hexagonal gallium mononitride, substitutional Ge impurity at the N site, spin-3/2 defect with charge +2 in a roughly C_3v configuration
functional: HSE06 hybrid DFT
net spin on all the Ga atoms: 0.58 electrons
net spin on all the Ge atoms: 1.29 electrons
net spin on all the N atoms: 1.12 electrons

indium gallium zinc oxide (P2/m, #10), complex of a Ga vacancy defect and an interstitial H atom, Ga/Zn order: rows, net charge: -1, spin: 1/2, symmetry: ~C1
functional: DD-PBE0 on HSE06 geometries
remark: this charge is never the stable one
net spin on all the Ga atoms: -0.01 electrons
net spin on all the H atoms: 0.00 electrons
net spin on all the In atoms: 0.00 electrons
net spin on all the O atoms: 0.99 electrons
net spin on all the Zn atoms: 0.02 electrons